First-principles data

an isolated K atom on free-standing Stone-Wales-defected graphene was studied in r²SCAN+rVV10 (remark: this method missed its lab check), where its binding energy (at its deepest site, against the free atom, positive if bound) equals 1.84 eV, its energy relative to the free atom (at the transition state for passing through) equals 10.01 eV, its energy relative to bulk K (at its deepest site) equals -0.92 eV, its energy relative to bulk K (at the transition state for passing through) equals 10.93 eV, its energy relative to an adatom on the pristine sheet (at its deepest site) equals -0.39 eV and its energy relative to an adatom on the pristine sheet (at the transition state for passing through) equals 11.47 eV. Within r²SCAN+rVV10, polar o-ZrO2 co-doped on the cation sublattice with Gd (3.12%) and Ta (3.12%) (zero stress, single Zr30GdTaO64 SQS, homogeneous polarization switching via Pbcm, O ions crossing the cation planes) is found to have a mean travel of the anions relative to the cations of 0.697 Å and an effective charge of an anion over its travel of -2.02 e. Within r²SCAN-D4/SMD//B3LYP-D4, the aqueous cleavage of the Si-B bond of SiH2(OH)-BH3⁻ (a cluster model of boron-doped silicon) by HF2⁻ (microsolvated by 3 additional H2O, c(etchant) = 1 mol/L, direct path without an adduct) (remark: this method missed its lab check; the change with temperature is unreliable; continuum solvation is poor at so high a charge) is found to have a log10 of the Eyring rate per bond in s⁻¹ (80 °C, 1 mol/L of etchant) of -2.7. A vacancy of O next to a vacancy of Si in α-quartz SiO2 (P3221) (charge -1, spin 1/2, about C1 symmetry, nucleus: Si with 4 O at 1.60 to 1.65 Å, 3.74 Å from the atom with the most spin) was studied in DD-PBE0 on HSE06 geometries (remark: the isotropic part lacks core polarization), where its isotropic ²⁹Si hyperfine coupling a equals 13.1 MHz and its axial ²⁹Si hyperfine coupling b (A∥ = a + 2b) equals -3.23 MHz. H bound to the P vacancy in hexagonal MoP (P-6m2) (H with 3 Mo and 1 P neighbors) was studied in r²SCAN, where its Bader charge of H equals -0.38 e and its Bader volume of H equals 5.5 Å³. Within r²SCAN+rVV10, one antimony atom on free-standing graphene with a six-atom hole (one ring) whose 6 rim atoms are replaced by nitrogen (where the atom settles on the sheet) (remark: this method missed its lab check) is found to have a distance from the sheet's mid-plane of 0.00 Å. Within transition-state theory on rev-vdW-DF2//r²SCAN+rVV10, the reaction Ru(tmm)(CO)3 → Ru(tmm)(CO)2* + CO (Ru(tmm)(CO)3 = tricarbonyl(trimethylenemethane)ruthenium) at a full inhibitor layer of 3-hexyne (bound by hexyne + H* → C6H11*; 2.5 per nm²), less one molecule per cell, on amorphous HfO2 surface bearing 6.7 OH groups per nm² (at a gas pressure of 10 Pa, in a 1.19 nm² simulation cell) (remark: not checked against measurements; one patch of a glass that a learned potential made; with estimated vibrations) is found to have a log10 of the net rate per site in s⁻¹, ignoring competing reactions (150 °C) of -18.3, a log10 of the net rate per site in s⁻¹, ignoring competing reactions (250 °C) of -14.9 and a log10 of the net rate per site in s⁻¹, ignoring competing reactions (350 °C) of -12.6. Within r²SCAN, an O atom (bonded to 1 In, 1 Ga and 1 Zn; 2.85 Å from the defect) at an O vacancy holding one H (charge +1; as H on metal; the missing O was bonded to 1 In, 1 Ga and 1 Zn; nearest metals Zn at 1.9 Å, Ga at 2.0 Å, In at 2.2 Å, Ga at 2.6 Å and Ga at 2.9 Å) in InGaZnO4 (amorphous) (remark: not checked against measurements; a learned potential made the glass; without the cell's charged background, about 0.2 eV higher per unit of positive charge; with the core hole its sign may differ) is found to have an initial-state O 1s binding-energy shift (relative to its element's mean in the defect-free film) of -0.04 eV and an initial-state O 1s binding-energy shift (relative to the same atom without the defect) of 0.05 eV. Within RPBE, AlN (P63mc) (wurtzite structure, in shear on (11-20) along [0001], other stresses relaxed) (remark: the same calculation in r2SCAN missed its lab check; in r2SCAN an instability sets in before the peak) is found to have an ideal shear strength (first peak of the true stress) of 25.6 GPa. Within ωB97M-V//ωB97X-D3(BJ), gaseous YCl(OMe) (name: chloro(methoxo)yttrium) (remark: not checked against measurements) is found to have an adiabatic electron affinity of 1.12 eV. Within ωB97M-V/SMD//B3LYP-D4, the aqueous-phase reaction of F⁻ with Si(SiH3)2(OH)-SiH3 (Si cluster model) that breaks the Si-Si bond (6 additional explicit H₂O, etchant at 1 mol L⁻¹, associative reaction path) (remark: this method missed its lab check; in ωB97M-V/SMD it lies below a neighboring minimum, so is no barrier from that side) is found to have a Gibbs energy of the third transition state relative to the separated reactants (H transfer, 25 °C) of 49.0 kJ/mol. The N_{i} defect in B3 AlP was studied in DD-RSH-CAM, where its distance from the N atom to its nearest neighbour, P (charge +2) equals 1.64 Å, its distance from the N atom to its nearest neighbour, P (charge +1) equals 1.61 Å, its distance from the N atom to its nearest neighbour, P (charge 0) equals 1.65 Å and its distance from the N atom to its nearest neighbour, P (charge -1) equals 1.71 Å. Within scalar-relativistic Hartree-Fock, a two-atom system of uncharged C and Kr in free space (lowest electronic state found, relative to the separated-atom limit) (remark: not checked against measurements) is found to have an interaction energy (0.125 Å apart) of 10191.4 eV, an interaction energy (0.15 Å apart) of 7345.2 eV, an interaction energy (0.2 Å apart) of 4227.8 eV, an interaction energy (0.25 Å apart) of 2716.8 eV, an interaction energy (0.3 Å apart) of 1867.4 eV and an interaction energy (0.35 Å apart) of 1293.7 eV. Within optB88-vdW//rev-vdW-DF2, the reaction CH3CCH* → CH3CC* + H* on Si-terminated CoSi2(111) (remark: the same calculation in rev-vdW-DF2 missed its lab check; a much lower path may exist) is found to have an activation barrier from the adsorbed reactant of 1.74 eV and an energy of the transition state relative to the gas-phase reactant of -0.54 eV. Within transition-state theory on rev-vdW-DF2//r²SCAN+rVV10, the reaction HfCp(NMe2)3 → C11H22HfN3* + H* (by C-H scission; HfCp(NMe2)3 = (cyclopentadienyl)tris(dimethylamido)hafnium) at a full inhibitor layer of CF3COOH (bound by CF3COOH → C2O2F3* + ½ H2; 6.1 per nm²), less one molecule per cell, on bare copper(111) (at a gas pressure of 10 Pa, in a 1.48 nm² simulation cell) (remark: not checked against measurements; a product has no bond to the surface, and might desorb; an unconfirmed saddle; the inhibitors move aside, over an unknown barrier; with estimated vibrations) is found to have a log10 of the reverse rate constant in s⁻¹ (250 °C) of -2.2. Within r²SCAN, WSi2 (I4/mmm) (C11b structure, under a constant hydrostatic pressure of 4 GPa, in tension along [001], other stresses relaxed, stress and strain counted from the hydrostatic state) is found to have a lowest phonon frequency (over a small supercell's wavevectors without the translations, negative if imaginary, at 5% tensile strain) of 3.56 THz and a lowest phonon frequency (over a small supercell's wavevectors without the translations, negative if imaginary, at 7.5% tensile strain) of 2.36 THz.